{"formula": "Mg₅N₃", "sg": "Cmcm, no. 63", "xc": "r²SCAN+rVV10", "shear modulus [GPa]": 65, "Young's modulus [GPa]": 159}
{"formula": "Sc₃Ag₂Zn₂", "sg": "I4mm, no. 107", "xc": "r2SCAN", "shear modulus [GPa]": 43, "Young's modulus [GPa]": 111}
{"formula": "B2SO6", "sg": "P21/c", "xc": "r²SCAN+rVV10", "shear modulus [GPa]": 20, "Young's modulus [GPa]": 46}
{"formula": "SrPt₄P₆", "sg": "C2/m, no. 12", "xc": "r2SCAN", "shear modulus [GPa]": 77, "Young's modulus [GPa]": 197}